First-principles data

Formula  Symmetry  Case  Functional  Remark  Result
OsAl  Pm3̄m  Al-rich by 0.2 at.%  PBEsol + dilute-defect thermodynamics  the same calculation in r2SCAN missed its lab check on diffusion in compounds  Ea,eff(V_Al, 300 °C), formation plus migration 5.83 eV; Ea,eff(V_Os, 300 °C), formation plus migration 3.95 eV; Q_eff (300 °C, Al antisite-vacancy pair, formation + migration) 3.65 eV; Ea = E_f + Em for diffusion by the Os interstitial mechanism at 300 °C, effective value 7.07 eV
Al(NMe2)3 adsorbed on Si(100)-(2×1), with one OH and one H on each dimer, and every OH on the same side of the row  -  coverage 0.85 per nm², reacted: AlC6H19N3 (with H from the surface, on O)  HSE06-D3//r²SCAN+rVV10  not checked against measurements; counts from the monomer, though the vapour can be largely dimers; other products may be lower  energy of reactive adsorption from the gas phase, negative for exothermic adsorption -3.07 eV
reaction Ta((CH3)3CNH)N* → Ta((CH3)3CN)N* + H* on N-terminated ε-TaN(10-11)  -  -  harmonic transition-state theory on rev-vdW-DF2  this method missed its lab check on barriers; the barrier may be too low, as DFT didn't follow the whole path  log10 kf(200 °C) in s⁻¹ 5.1; log10 kf(300 °C) in s⁻¹ 6.6; log10 kf(400 °C) in s⁻¹ 7.8; log10 of the backward rate constant in site⁻¹ s⁻¹ at 300 °C and unit coverages -1.4
gaseous SnMe2I2⁺  -  doublet, rearranged, cation of: diiododimethyltin  ωB97X-D3(BJ)  -  Hirshfeld charge on Sn 0.57 e; per-atom I Hirshfeld charge 0.17 e; spin population (Hirshfeld) of the tin atom 0.01; Hirshfeld spin population ρ_spin of each I 0.50
a-Si₃N₄ with 4.3 NH₂/nm² and 4.3 NH/nm²  -  reaction Mo(CO)6 → MoC6O6(NH2)* (in which the surface's Si-N bond parts, with what it took from the surface in brackets) at a full inhibitor layer of butylamine (bound by BuNH2 → C4H11N*; 1.7 per nm²), simulation cell cross-section 1.16 nm²  r²SCAN+rVV10  one patch of a glass that a learned potential made; the slab has a lower form  QTAIM charge of the reacting Si atom at the transition state 3.15 e; QTAIM charge of the reacting N atom at the transition state -1.47 e; QTAIM charge of the reacting C atom at the transition state 0.99 e; QTAIM charge of the reacting O atom at the transition state -1.38 e
rutile-phase TiO₂ with 1 substitutional Sn on the Ti sublattice per 8-formula-unit supercell  -  (110) film clamped to the lattice of RuO2, space group C2/m, the ideal rutile cell's axes a ≤ b, single domain at 0 K and fixed strain  DFT-LDA  the same calculation in r2SCAN+rVV10 missed its lab check; a very soft mode makes the permittivity uncertain normal to the film; functionals disagree on whether it's polar; undoped rutile TiO2 comes out much too soft  orientationally averaged static dielectric constant 242; through-thickness static relative permittivity 255; static dielectric constant ε0 in the a direction 219; static κ along the b axis 219; c-axis static dielectric constant 289
α-quartz SiO2(0001) with 9.7 geminal silanols per nm², then modified (added HF: 0.7 per nm²)  -  recoil ejection of F from the surface, single trajectory, F bonded to 1 surface Si atom and 2.44 Å lower than the highest atom, given 10.22 eV of kinetic energy along the outward normal, 1.44 nm² supercell, T = 0 K  r²SCAN molecular dynamics  -  local moment μ_F (within atomic spheres, t = 57.2 fs) 0.43 Bohr magnetons; local moment μ_F (within atomic spheres, t = 70.7 fs) 0.43 Bohr magnetons
molecule of O₂ occupying an interstice of an amorphous InGaZnO₄ network quenched at 270 kelvin per picosecond  -  site beside a cavity, triplet O₂ when q = 0, metal-bonded through only one O, O–In bond length 2.59 Å  DD-PBE0  a learned potential made the glass; not checked against measurements, and a related check on crystals missed; one site in one model  (0/2-) charge transition level below the CBM 0.99 eV; (0/-) charge transition level below the CBM 1.48 eV; (-/2-) charge transition level below the CBM 0.50 eV
gaseous ReO3  -  name: rhenium trioxide  B2GP-PLYP-D3(BJ)//ωB97X-D3(BJ)  not checked against measurements  adiabatic IP 10.21 eV; electron affinity (vertical) 3.10 eV; adiabatic electron affinity (AEA) 3.38 eV; anion VDE 3.59 eV
Ta₂C  P3̄m1  vacancy-mediated migration of Ni, substituting for Ta, as a complex with a vacant Ta site  RPBE on r²SCAN geometries  not checked against measurements; activation energies built on it missed their lab check  in-plane migration barrier, (001) plane 3.21 eV; upper limit on the migration energy for diffusion in all three dimensions 4.58 eV; highest saddle-point energy for solute jumps, relative to the most stable solute–vacancy pair 1.89 eV
SH⁻ formation from AlCl(SH) by gas-phase DEA with loss of neutral AlCl  -  -  PBE0-D3(BJ)//ωB97X-D3(BJ)  not checked against measurements  0 K thermochemical limit for the reaction -0.04 eV
bare wurtzite ZnO(10-10)  -  surface O atom (bonded to 3 Zn; level with the surface's top heavy atom; one of 8 alike)  PBEsol ΔSCF on r²SCAN+rVV10 geometries  -  binding energy Eb of the oxygen 1s level with respect to the vacuum level on a scale anchored to one measured peak 534.94 eV; ΔBE(O 1s) vs. the substrate peak -0.68 eV
corundum (Al₂O₃)  -  Cu_Al, charge state 0, 2 unpaired spins, defect concentration 1e20 cm⁻³, isotropic average  r²SCAN + T-matrix and Boltzmann transport  this method missed its lab check; leaves out scattering by the defect's spin or reorientation  suppression of the phonon thermal conductivity at 300 K 12 %; 300 K thermal resistivity rise due to defects 3.6 m K/kW
Cl on O's site in amorphous In-Ga-Zn oxide (In:Ga:Zn = 2:1:1)  -  at an O site originally bonded to Ga at 1.86 Å, Ga at 1.88 Å, Zn at 2.10 Å, In at 2.14 Å, Fermi level at the conduction band minimum, against ½Cl2 and ½O2  HISS  a learned potential made the glass; not checked against measurements; one site in one model  formation energy of the defect in the +1 charge state 3.21 eV; formation energy of the defect in the -1 charge state 5.47 eV
the gas-phase dissociative electron attachment e⁻ + Co(CO)(NO)(OH2) → Co(CO)(OH2)⁻ + NO  -  -  PBE0-D3(BJ)//ωB97X-D3(BJ)  not checked against measurements; a ground state's spin is unsure  0 K thermochemical limit for the reaction 1.41 eV
InGaZnO₄:Ti (R3m, 11.1% substitution on the Ga site, [Ti] = 1.4×10²¹ cm⁻³)  -  non-SOC calculation, crystal with distinct Ga and Zn layers, ordered array of charge-neutral dopants, undoped lattice constants from r2SCAN  HSE06 on r²SCAN geometries  not checked against measurements  doped-to-undoped band velocity ratio at the Fermi surface, corrected for supercell band folding 0.92; spectral weight of the band crossing EF after unfolding 88 %; proportion of the band's wavefunction weight on Ti sites at E = EF 7.5 %; contribution of the replaced host atom to the band at the Fermi surface before doping 1.8 %